crystal & symmetry & case & theory & remark & mean electron mass [electron masses] \\
\hline
Sn3Se4S2 & P-1 & sheet, 2 layers & PBE+D3(BJ) & doubtful & 0.33 \\
Ge3Hf2SiN8 & C2 & - & DFT-LDA & doubtful & 0.64 \\
KTlTiF$_{6}$ & P3m1, trigonal & - & DFT (PBE) & doubtful & 8.31 \\
BiScSb$_{2}$Se$_{2}$Te$_{4}$ & - & sheet & GLLB-SC & - & 0.18 \\
Ge$_{4}$HfSn$_{2}$SiO$_{16}$ & P1, triclinic & - & DFT (PBE) & - & 0.58 \\
GeSb$_{2}$Se$_{2}$Te$_{2}$ & R3m, rhombohedral & - & rev-vdW-DF2 & - & 0.14 \\
2H-tungsten telluride & P6$_{3}$/mmc, hexagonal & sheet, 3 layers & rVV10 & doubtful & 0.48 \\
BiSb$_{3}$Se$_{3}$Te$_{3}$ & Cm, monoclinic & sheet, 2 layers & PBE+D3 & - & 0.12 \\